According to DFT-HSE06, a complex of oxygen-site fluorine and an interstitial hydrogen atom in monoclinic ZrO2 (P21/c) (charge +1, spin 1/2, on the O site with 3 Zr at a mean 2.09 Å, about C1 symmetry, nucleus: Zr with 7 O at 2.05 to 2.25 Å, 3.34 Å from the atom with the most spin) (remark: hardly checked against measurements for such a metal; this charge is never the stable one; much of the isotropic part may be the PAW potential's error; the isotropic part is numerically unsure by about 3 MHz; the orbital term is left out, and may be large; the isotropic part lacks core polarization) has a principal ⁹¹Zr hyperfine value (smallest in size) of -6.14 MHz, a principal ⁹¹Zr hyperfine value (middle in size) of -8.89 MHz and a principal ⁹¹Zr hyperfine value (largest in size) of -9.09 MHz.
According to DFT-HSE06, hafnium-site titanium in ZrHfO4 (Pc) (polar orthorhombic phase, Hf and Zr in alternate (001) planes, charge -1, spin 1/2, about C1 symmetry, nucleus: Zr with 7 O at 2.05 to 2.25 Å, 3.42 Å from the atom with the most spin) (remark: hardly checked against measurements for such a metal; the isotropic part is numerically unsure by about 3 MHz; the isotropic part lacks core polarization) has a principal ⁹¹Zr hyperfine value (smallest in size) of -4.22 MHz, a principal ⁹¹Zr hyperfine value (middle in size) of -4.73 MHz and a principal ⁹¹Zr hyperfine value (largest in size) of -5.01 MHz.